First-principles data

Within r²SCAN on r²SCAN+rVV10 geometries, a C atom (in CO2; bonded to 2 O, and to C of the surface) of reacted CO2 (turned into C2H3O2 (with CH3 from the slab, on Si)) on (101) face of alpha-cristobalite SiO2 with 2.4 O-bound trimethylsilyl groups and 2.4 OH groups per square nanometre (areal coverage of 0.61 per square nanometer) (remark: one of several forms of this termination; other products may be lower; less sure, as electrons probably drifted into a level that the hole pulls down) is found to have a net Bader charge of the core-ionized carbon atom, core-hole charge included of 0.45 e and a gain in QTAIM electron population of the adsorbate due to the core hole (exaggerates the charge transfer) of 0.69.